DFT results

r2SCAN+D3(BJ) run on chalcopyrite CuBSe2 [I-42d], Pd substituting for Cu, 25% Pd finished: total spin moment ms of the cell = 0.963 Bohr magnetons, highest spin magnetic moment among all atomic sites = 0.407 Bohr magnetons
DFT (PBEsol) run on Au2NiFe [P4mm, #99], neutral Au vacancy defect (Vac_Au) (next to 8 Au, 1 Fe and 4 Ni), 32-site supercell finished: average outward relaxation of the first-neighbor shell around the defect = -0.053 Å, maximum host-atom displacement = 0.126 Å
HLE17 run on AlN [P42/mnm, #136], (1 1 0) surface plane, 13.1 Å thick film finished: E_vac − E_VBM = 6.84 eV; vs observed: AlN (P63mc): ionisation energy 9.5 eV (air-exposed epitaxial film, unchanged after sputter and anneal, synchrotron ARUPS)
HSE06+D3(BJ) run on Bi2Cu2LaS2O4 [I4/mmm, #139], neutral Cu-on-S antisite (Cu_S), 33-site supercell finished: DOS within ~0.4 eV of EF = 0.203 states/eV per atom
N12 run on Ga5Mg2 [I4/mmm, #139], Cu-on-Mg substitution (Cu_Mg), on 1 of 12 sublattice sites finished: DOS within ~0.4 eV of EF = 0.290 states/eV per atom
DFT (PBEsol) run on TiIrAu [C2/m], (100) surface, 17.4 Å film finished: DOS within ~0.2 eV of EF = 0.801 states/eV per atom
DFT (LDA) run on Mo [Pm-3n], (001) surface, 8.1 Å film (remark: doubtful) finished: DOS within ~0.2 eV of EF = 0.924 states/eV per atom
SG4 run on BeCs2O2 [C2/m, #12], (0 1 0) surface plane, 11.7 Å thick film finished: computed E_gap = 1.84 eV
DFT (PBEsol) run on GaLa6Sb2 [P-62m, #189] finished: lowest optical-branch frequency at the BZ center (negative for an imaginary mode) = 21.90 1/cm
DFT (LDA) run on SnGaMg6 [P4/mmm, #123], Ge-on-Sn substitution (Ge_Sn), on 1 of 8 sublattice sites finished: DOS within ~0.4 eV of EF = 0.343 states/eV per atom
DFT (r2SCAN) run on Hg2Cd3Se5 [Cm, #8], P-on-Se substitution (P_Se) (site 3 of 5), on 1 of 15 sublattice sites finished: lattice parameter along the a axis = 14.37 Å, b lattice parameter = 4.334 Å, c lattice constant = 10.63 Å, average distance from the impurity site to the 4 nearest atoms = 2.489 Å, relative change in mean atomic volume = -1.005 %
PET-MAD-S 1.6 (machine-learned potential) run on Pt7Rh2 [P-31m, #162], (10-10) surface plane, 8.2 Å thick film finished: surface energy γ = 2.21 J m-2
DFT (PBEsol) run on Cd2HgZnS4 [P-4m2], N substituting for S (next to 2 Cd and 2 Hg), 1 in 16 finished: ΔE_sub = 3.35 eV
PBEsol+SOC run on PtPu [Cmcm, #63], (0 0 1) surface plane, 4.2 Å thick film finished: net spin moment = 2.52 μB/atom
MACE-MPA-0 (machine-learned potential) run on Ru5Co3Zr6Mg2 [Pm, #6] finished: mixing enthalpy with respect to R-3m MgZr3Ru4 and R-3m MgZr3Co4 = -3.65 meV per atom
DFT (PBEsol) run on Sn3Si6C [Imm2, #44], (0 1 0) surface plane, 5.9 Å thick film finished: work function Φ = 4.58 eV
DFT (PBEsol) run on BaIn2Te4 [P4/nbm], (101) surface, 5.4 Å film finished: surface energy γ = 0.25 J m-2
DFT (r2SCAN) run on Cr2CoSe4 [C2/m, #12], (0 0 1) surface plane, 5.4 Å thick film (remark: doubtful: the cells may differ in a second way, such as a distortion that only some of them made, so their differences needn't come from the stated change) finished: surface energy γ = 1.15 J m-2
DFT (r2SCAN) run on AlZn2MgCa [I-4m2, #119], (1 0 0) surface plane, 10.5 Å thick film finished: DOS within ~0.2 eV of EF = 0.521 states/eV per atom
hybrid DFT (HSE06) run on WTa2Zr2C5 [C2/m, #12], (1 0 0) surface plane, 4.6 Å thick film (remark: doubtful: it includes the strain energy of another functional's geometry) finished: surface energy γ = 3.82 J m-2
SevenNet-l3i5 (machine-learned potential) run on GaKSb4 [Pnma, #62], Zn-on-Ga substitution (Zn_Ga), on 1 of 8 sublattice sites finished: ΔE_sub = 0.28 eV
DFT (LDA) run on SrAuAg [P-6m2], (11-20) surface, 4.7 Å film finished: DOS within ~0.2 eV of EF = 0.447 states/eV per atom
DFT (PBEsol) run on Nb2Rh [I4/mcm], (100) surface, 6.2 Å film finished: work function Φ = 3.98 eV
DFT (r2SCAN) run on Ni4PtCo4 [I4/mmm, #139] finished: lattice parameter along the a axis = 7.520 Å, c lattice constant = 3.566 Å